TmB2C (R-3m) was studied in r2SCAN, quasi-harmonic to first order, where its mean linear thermal expansion coefficient at 300 K from r2SCAN equals 7.0 ×10⁻⁶ K⁻¹, its mean αL (r²SCAN, 300–1000 K) equals 8.7 ×10⁻⁶ K⁻¹, its thermodynamic Gruneisen parameter γth at T = 300 K from the r2SCAN meta-GGA equals 1.39 and its thermal pressure coefficient αK_T at 300 K calculated with r²SCAN equals 3.43 MPa/K.
Within r2SCAN, quasi-harmonic to first order, Be₆SiO₈ (No. 111) is found to have a mean linear thermal expansion coefficient at 300 K from r2SCAN of 4.6 ×10⁻⁶ K⁻¹, a mean αL (r²SCAN, 300–1000 K) of 7.7 ×10⁻⁶ K⁻¹, a thermodynamic Gruneisen parameter γth at T = 300 K from the r2SCAN meta-GGA of 0.90 and a thermal pressure coefficient αK_T at 300 K calculated with r²SCAN of 2.59 MPa/K.
Within r2SCAN, quasi-harmonic to first order, TbReCo (No. 63) is found to have a mean linear thermal expansion coefficient at 300 K from r2SCAN of 7.9 ×10⁻⁶ K⁻¹, a mean αL (r²SCAN, 300–1000 K) of 8.1 ×10⁻⁶ K⁻¹, a thermodynamic Gruneisen parameter γth at T = 300 K from the r2SCAN meta-GGA of 1.34 and a thermal pressure coefficient αK_T at 300 K calculated with r²SCAN of 3.17 MPa/K.
CaC2-type LaC₂ was studied in r2SCAN, quasi-harmonic to first order, where its mean linear thermal expansion coefficient at 300 K from r2SCAN equals 9.7 ×10⁻⁶ K⁻¹, its mean αL (r²SCAN, 300–1000 K) equals 10.7 ×10⁻⁶ K⁻¹, its thermodynamic Gruneisen parameter γth at T = 300 K from the r2SCAN meta-GGA equals 1.39 and its thermal pressure coefficient αK_T at 300 K calculated with r²SCAN equals 2.65 MPa/K.
ScHfCo4 (F-43m) was studied in r2SCAN, quasi-harmonic to first order, where its mean linear thermal expansion coefficient at 300 K from r2SCAN equals 11.5 ×10⁻⁶ K⁻¹, its mean αL (r²SCAN, 300–1000 K) equals 12.4 ×10⁻⁶ K⁻¹, its thermodynamic Gruneisen parameter γth at T = 300 K from the r2SCAN meta-GGA equals 1.88 and its thermal pressure coefficient αK_T at 300 K calculated with r²SCAN equals 5.41 MPa/K.
Within r2SCAN+rVV10, quasi-harmonic to first order, LiC₆ (No. 191) is found to have a mean linear thermal expansion coefficient at 300 K from r2SCAN of 14.2 ×10⁻⁶ K⁻¹, a mean αL (r²SCAN, 300–1000 K) of 17.8 ×10⁻⁶ K⁻¹, a thermodynamic Gruneisen parameter γth at T = 300 K from the r2SCAN meta-GGA of 1.26 and a thermal pressure coefficient αK_T at 300 K calculated with r²SCAN of 2.72 MPa/K.
CsMgF₃ (No. 221) was studied in r2SCAN, quasi-harmonic to first order, where its mean linear thermal expansion coefficient at 300 K from r2SCAN equals 21.9 ×10⁻⁶ K⁻¹, its thermodynamic Gruneisen parameter γth at T = 300 K from the r2SCAN meta-GGA equals 1.83 and its thermal pressure coefficient αK_T at 300 K calculated with r²SCAN equals 4.57 MPa/K.
Within r2SCAN, quasi-harmonic to first order, Sc₄SnS₈ (No. 12) is found to have a mean linear thermal expansion coefficient at 300 K from r2SCAN of 9.7 ×10⁻⁶ K⁻¹, a mean αL (r²SCAN, 300–1000 K) of 10.4 ×10⁻⁶ K⁻¹, a thermodynamic Gruneisen parameter γth at T = 300 K from the r2SCAN meta-GGA of 0.86 and a thermal pressure coefficient αK_T at 300 K calculated with r²SCAN of 1.42 MPa/K.
Within r2SCAN, quasi-harmonic to first order, Be₂SiO₄ (No. 82) is found to have a mean linear thermal expansion coefficient at 300 K from r2SCAN of 4.1 ×10⁻⁶ K⁻¹, a mean αL (r²SCAN, 300–1000 K) of 6.8 ×10⁻⁶ K⁻¹, a thermodynamic Gruneisen parameter γth at T = 300 K from the r2SCAN meta-GGA of 0.73 and a thermal pressure coefficient αK_T at 300 K calculated with r²SCAN of 1.90 MPa/K. When Be2SiO4 (phenacite, R-3) is measured, the linear thermal expansion coefficient is 6.39 10⁻⁶/K and the Grüneisen parameter is 1.02 (high-temperature limit, thermal expansion).
Within r2SCAN, quasi-harmonic to first order, Ni₅O₄S (No. 194) is found to have a mean linear thermal expansion coefficient at 300 K from r2SCAN of 11.4 ×10⁻⁶ K⁻¹, a mean αL (r²SCAN, 300–1000 K) of 12.8 ×10⁻⁶ K⁻¹, a thermodynamic Gruneisen parameter γth at T = 300 K from the r2SCAN meta-GGA of 1.75 and a thermal pressure coefficient αK_T at 300 K calculated with r²SCAN of 6.19 MPa/K.
Li₆BeO₄ (No. 15) was studied in r2SCAN, quasi-harmonic to first order, where its mean linear thermal expansion coefficient at 300 K from r2SCAN equals 23.5 ×10⁻⁶ K⁻¹, its thermodynamic Gruneisen parameter γth at T = 300 K from the r2SCAN meta-GGA equals 1.60 and its thermal pressure coefficient αK_T at 300 K calculated with r²SCAN equals 5.57 MPa/K.
Within r2SCAN, quasi-harmonic to first order, AlAsO4 (I41md) is found to have a mean linear thermal expansion coefficient at 300 K from r2SCAN of 6.0 ×10⁻⁶ K⁻¹, a mean αL (r²SCAN, 300–1000 K) of 8.0 ×10⁻⁶ K⁻¹, a thermodynamic Gruneisen parameter γth at T = 300 K from the r2SCAN meta-GGA of 1.32 and a thermal pressure coefficient αK_T at 300 K calculated with r²SCAN of 3.93 MPa/K.
BaSrF4 (I41/amd) was studied in r2SCAN, quasi-harmonic to first order, where its mean linear thermal expansion coefficient at 300 K from r2SCAN equals 18.6 ×10⁻⁶ K⁻¹, its thermodynamic Gruneisen parameter γth at T = 300 K from the r2SCAN meta-GGA equals 1.71 and its thermal pressure coefficient αK_T at 300 K calculated with r²SCAN equals 3.60 MPa/K.
Tl₅VO₅ (No. 1) was studied in r2SCAN+rVV10, quasi-harmonic to first order, where its mean linear thermal expansion coefficient at 300 K from r2SCAN equals 23.1 ×10⁻⁶ K⁻¹, its thermodynamic Gruneisen parameter γth at T = 300 K from the r2SCAN meta-GGA equals 1.01 and its thermal pressure coefficient αK_T at 300 K calculated with r²SCAN equals 1.78 MPa/K.
Within r2SCAN, quasi-harmonic to first order, HfNb₃O₆ (No. 148) is found to have a mean linear thermal expansion coefficient at 300 K from r2SCAN of 3.6 ×10⁻⁶ K⁻¹, a mean αL (r²SCAN, 300–1000 K) of 4.6 ×10⁻⁶ K⁻¹, a thermodynamic Gruneisen parameter γth at T = 300 K from the r2SCAN meta-GGA of 0.71 and a thermal pressure coefficient αK_T at 300 K calculated with r²SCAN of 1.61 MPa/K.
Within r2SCAN, quasi-harmonic to first order, hexagonal delafossite CuScO₂ is found to have a mean linear thermal expansion coefficient at 300 K from r2SCAN of 3.9 ×10⁻⁶ K⁻¹, a mean αL (r²SCAN, 300–1000 K) of 5.3 ×10⁻⁶ K⁻¹, a thermodynamic Gruneisen parameter γth at T = 300 K from the r2SCAN meta-GGA of 0.64 and a thermal pressure coefficient αK_T at 300 K calculated with r²SCAN of 1.62 MPa/K.
Zn₃BeSi₂O₈ (No. 146) was studied in r2SCAN, quasi-harmonic to first order, where its mean linear thermal expansion coefficient at 300 K from r2SCAN equals 1.8 ×10⁻⁶ K⁻¹, its mean αL (r²SCAN, 300–1000 K) equals 3.5 ×10⁻⁶ K⁻¹, its thermodynamic Gruneisen parameter γth at T = 300 K from the r2SCAN meta-GGA equals 0.31, its thermal pressure coefficient αK_T at 300 K calculated with r²SCAN equals 0.75 MPa/K, its αa (300 K, r2SCAN) equals 1.4 ×10⁻⁶ K⁻¹ and its axial thermal expansivity along b at T = 300 K from r²SCAN equals 1.4 ×10⁻⁶ K⁻¹.
Within r2SCAN, quasi-harmonic to first order, CaPd3Se4 (Pm-3n) is found to have a mean linear thermal expansion coefficient at 300 K from r2SCAN of 9.2 ×10⁻⁶ K⁻¹, a mean αL (r²SCAN, 300–1000 K) of 9.7 ×10⁻⁶ K⁻¹, a thermodynamic Gruneisen parameter γth at T = 300 K from the r2SCAN meta-GGA of 1.29 and a thermal pressure coefficient αK_T at 300 K calculated with r²SCAN of 2.39 MPa/K.
AlRhO₃ (No. 12) was studied in r2SCAN, quasi-harmonic to first order, where its mean linear thermal expansion coefficient at 300 K from r2SCAN equals 3.2 ×10⁻⁶ K⁻¹, its mean αL (r²SCAN, 300–1000 K) equals 4.7 ×10⁻⁶ K⁻¹, its thermodynamic Gruneisen parameter γth at T = 300 K from the r2SCAN meta-GGA equals 0.70 and its thermal pressure coefficient αK_T at 300 K calculated with r²SCAN equals 1.87 MPa/K.
HfZr₂N₄ (No. 227) was studied in r2SCAN, quasi-harmonic to first order, where its mean linear thermal expansion coefficient at 300 K from r2SCAN equals 6.1 ×10⁻⁶ K⁻¹, its mean αL (r²SCAN, 300–1000 K) equals 7.2 ×10⁻⁶ K⁻¹, its thermodynamic Gruneisen parameter γth at T = 300 K from the r2SCAN meta-GGA equals 1.71 and its thermal pressure coefficient αK_T at 300 K calculated with r²SCAN equals 4.01 MPa/K.
SnONH (No. 12) was studied in r2SCAN+rVV10, quasi-harmonic to first order, where its mean linear thermal expansion coefficient at 300 K from r2SCAN equals 6.8 ×10⁻⁶ K⁻¹, its mean αL (r²SCAN, 300–1000 K) equals 8.9 ×10⁻⁶ K⁻¹, its thermodynamic Gruneisen parameter γth at T = 300 K from the r2SCAN meta-GGA equals 0.67, its thermal pressure coefficient αK_T at 300 K calculated with r²SCAN equals 1.46 MPa/K, its αa (300 K, r2SCAN) equals 10.9 ×10⁻⁶ K⁻¹ and its axial thermal expansivity along b at T = 300 K from r²SCAN equals 4.6 ×10⁻⁶ K⁻¹.
Al₂WN₄ (No. 122) was studied in r2SCAN, quasi-harmonic to first order, where its mean linear thermal expansion coefficient at 300 K from r2SCAN equals 1.6 ×10⁻⁶ K⁻¹, its mean αL (r²SCAN, 300–1000 K) equals 3.0 ×10⁻⁶ K⁻¹, its thermodynamic Gruneisen parameter γth at T = 300 K from the r2SCAN meta-GGA equals 0.39 and its thermal pressure coefficient αK_T at 300 K calculated with r²SCAN equals 0.88 MPa/K.
Sm₄MgGa₆Al₆ (No. 229) was studied in r2SCAN, quasi-harmonic to first order, where its mean linear thermal expansion coefficient at 300 K from r2SCAN equals 15.2 ×10⁻⁶ K⁻¹, its mean αL (r²SCAN, 300–1000 K) equals 16.0 ×10⁻⁶ K⁻¹, its thermodynamic Gruneisen parameter γth at T = 300 K from the r2SCAN meta-GGA equals 1.67 and its thermal pressure coefficient αK_T at 300 K calculated with r²SCAN equals 3.28 MPa/K.
Within r2SCAN, quasi-harmonic to first order, Mg₂GeO₄ (No. 122) is found to have a mean linear thermal expansion coefficient at 300 K from r2SCAN of 1.3 ×10⁻⁶ K⁻¹, a mean αL (r²SCAN, 300–1000 K) of 3.0 ×10⁻⁶ K⁻¹, a thermodynamic Gruneisen parameter γth at T = 300 K from the r2SCAN meta-GGA of 0.17 and a thermal pressure coefficient αK_T at 300 K calculated with r²SCAN of 0.40 MPa/K.